Calculations on a C atom (in C2H5N; bonded to 2 H and N, and to Ru of the surface) of the adsorbed product of the step NMe2* → MeN=CH2* + H* (earlier: NMe2 is adsorbed alone) on Ru(0001) (clean surface) (coverage 0.99 per nm²) with RPBE ΔSCF on r2SCAN+rVV10 geometries (remark: its lab check passed, but had no case like this; the product may have lower forms) yield a C 1s binding energy (referenced to the Fermi level, calibrated to one measured line) of 283.88 eV.

With rev-vdW-DF2//r2SCAN+rVV10, we obtain for (ethylcyclopentadienyl)(pyrrolyl)ruthenium adsorbed on AlN(0001) with 75% of the surface Al atoms bearing NH₂ and 25% bearing NH₃ (1.00 nm² cell) (remark: not checked against measurements; the polar slab has an unscreened field) an adsorption energy of the intact molecule, negative when bound of -0.71 eV.

Calculations on a free-standing (001) film of 6 cation layers cut from monoclinic (P21/c) Hf0.5Zr0.5O2 (Hf and Zr in alternate planes, with 1 × (O replaced by 2 Cl) on each face per 27 Å² cell) with r2SCAN+rVV10 (remark: not checked against measurements) yield a surface stress component parallel to the 5.11 Å lattice vector (positive = tensile) of -0.08 N/m, a surface stress perpendicular to the 5.11 Å cell edge (tensile positive) of -3.88 N/m and a magnitude of the surface stress f_xy (x along the 5.11 Å cell edge) of 1.59 N/m.

Calculations on the reaction [C2H3O2]* + Ru(tmm)(CO)3 → [C2H3O2]Ru(tmm)(CO)2* + CO (Ru(tmm)(CO)3 = tricarbonyl(trimethylenemethane)ruthenium) at a full inhibitor layer of acetic acid (bound by AcOH + NH2* → C2H3O2* + NH3; 4.3 per nm²), less one molecule per cell, on amorphous Si₃N₄, surface groups: 4.3 NH₂/nm² + 4.3 NH/nm² (1.16 nm² cell, gas at 10 Pa) with transition-state theory on ωB97M-V//r2SCAN+rVV10 (remark: not checked against measurements; an unconfirmed saddle; its edge-sharing tetrahedra may be unusually reactive; one patch of a glass that a learned potential made; the slab has a lower form; with estimated vibrations) yield a log10 of the net turnover frequency in s⁻¹ at 150 °C, neglecting competing reactions of -11.4, a log10 of the net turnover frequency in s⁻¹ at 250 °C, neglecting competing reactions of -9.3 and a log10 of the net turnover frequency in s⁻¹ at 350 °C, neglecting competing reactions of -7.8.

Calculations on initially pristine α-MoO₃(010) with HF adsorbed at 5.4 nm⁻² (1.29 nm² cell) with r2SCAN+rVV10 (remark: a rebuilt layer, which a real surface needn't reach; from a provisional projection; the slab may be too thin) yield an avg. ICOHP (O–Mo back bonds, intact), before modification, surface O binding 1 added H of -7.19 eV and an average O-Mo back-bond ICOHP after surface modification (unbroken bonds, surface O with 1 added H) of -6.03 eV.

With transition-state theory on RPBE with rev-vdW-DF2's prefactor, we obtain for a single Co adatom on a clean TiN(111) slab terminated by Ti (remark: the same calculation in r2SCAN+rVV10 missed its lab check on barriers; functionals disagree on its spin; the slab's magnetism may be an artefact; only a scale, as the barrier is under 3 kT) a rate constant k_hop(250 °C) per path, easiest direction of 1.1e+11 s⁻¹ and a rate constant k_hop(400 °C) per path, easiest direction of 2.1e+11 s⁻¹.

Calculations on one C atom captured by the Al monovacancy in AuAl₂ (purple plague) [Fm-3m, No. 225] (C next to 4 Al and 1 Au, host Au displaced off the lattice sites) with r²SCAN yield a nearest C–Al separation of 2.09 Å, a nearest C–Au separation of 2.33 Å, a C offset from the closest perfect-lattice Au position (a vacancy) of 0.79 Å and a C displacement from the center of the nearest Al vacancy of 3.1 Å.

With ωB97M-V/SMD//B3LYP-D4, we obtain for the reaction of H₃PO₄ with B(OH)₂–OB(OH)₂ (model compound for B₂O₃) that cleaves the B–O linkage in aqueous solution (3 further explicit waters, etchant at 1 mol/L, associative path) (remark: this method missed its lab check; in ωB97M-V/SMD it lies below a neighboring minimum, so is no barrier from that side) a Gibbs free energy of the second transition state (H transfer) relative to the separated reactants at 25 °C of 42.9 kJ/mol.

With r2SCAN+rVV10, we obtain for the etch step COF2(g) → COF (on 1 Hf and 1 O) + F (on 2 Hf) (COF2 breaking its C-F bond) on clean amorphous HfO₂ surface (1.19 nm² cell) (remark: not checked against measurements; one patch of a glass that a learned potential made) a binding energy of the reactant on the surface before reaction (negative if bound) of -1.18 eV and a reaction energy from the separated reactants to the product of -2.99 eV.

Calculations on the gas-phase reaction Hf(N(CH3)2)4 → HfH(N(CH3)2)3 + CH3NCH2 with optB88-vdW//PBE0-D3(BJ) (remark: not checked against measurements) yield a 298 K enthalpy of reaction of 182.1 kJ/mol.

With ωB97M-V/C-PCM//B3LYP-D4, we obtain for Ge–Si scission by 2 HF(aq) in the GeH₂(SiH₃)-SiH₃ cluster representing SiGe (3 further explicit waters, etchant at 1 mol/L, its parts already together, direct path with no adduct) (remark: this method missed its lab check) a Gibbs free energy of the reactant complex relative to the separated reactants at 25 °C of 42.2 kJ/mol, a ΔG(25 °C) for separated reactants → TS (Ge–Si cleavage with Ge–F formation and 4 H transfers) of 196.6 kJ/mol and a free energy of the product complex with respect to the isolated reactants at 25 °C of 30.7 kJ/mol.

Calculations on CH₃CH₂CH* → CH₃CH₂C* + H* on the Mo/N-terminated β-Mo₂N(001) surface with rev-vdW-DF2 yield a TS C···H distance (bond cleavage) of 1.43 Å, a magnitude of the imaginary vibrational wavenumber at the saddle point, slab kept rigid of 596 cm^-1, a net charge on the adsorbate at the saddle point (Bader partitioning) of -0.88 e and a ZPE correction to E_a,fwd of -0.07 eV.

Calculations on the etch step (*O)3Si(OH) + HCOOH(g) → (*O)2Si(OCHO)(OH) + *OH (HCOOH breaking the Si-O back bond) on α-cristobalite SiO₂(101) surface with 4.9 single silanols/nm² (1.63 nm² cell) with rev-vdW-DF2//r2SCAN+rVV10 (remark: not checked against measurements) yield an initial-state adsorption energy E_ad (negative for binding) of -0.79 eV, a reaction energy from separated reactants to product of 0.77 eV and a ΔE_r for the best of the sites examined (separated reactants to product) of -0.13 eV.

With rev-vdW-DF2, we obtain for atomic F adsorbed on Mo(110) precovered with 7.1 F per nm² (1.12 nm² cell) (remark: the layer rearranges into a higher form than its reference, and a lower one may exist) a net QTAIM charge on the adsorbate of -0.69 e, an adsorption-induced work function change of 0.02 eV and a highest-frequency harmonic mode of the adsorbate of 409 cm^-1.

With optB88-vdW//rev-vdW-DF2, we obtain for adsorbed SiHCl₃ on the Si-terminated (011) facet of PtSi (axes chosen so that b < a < c) (remark: the same calculation in rev-vdW-DF2 missed its lab check) an adsorption energy E_ads (negative = bound) of -0.49 eV and a formation energy relative to HCl(g), SiH₄(g) and H₂(g) of -2.99 eV.

With PBE0-D3(BJ) on r2SCAN+rVV10 geometries, we obtain for the reaction Si-O + HBr → Si-Br + H-O of one molecule with one Si-O bond in non-crystalline Si₂N₂O (at one 1.62 Å bond picked for a low transition state, with the attacked Si bonded to 2 O and 2 N, and the leaving O to 2 Si at an angle of 120° to the bond) (remark: barely checked against measurements; a learned potential made the glass; probably about 0.2 eV too low, to judge by coupled cluster on molecules; the attacked bond doesn't fully break; a higher saddle may lie on the way) a barrier height ΔE‡ relative to the infinitely separated molecule and glass of 0.60 eV and a transition-state energy above the molecule's lowest state beside the bond of 0.37 eV.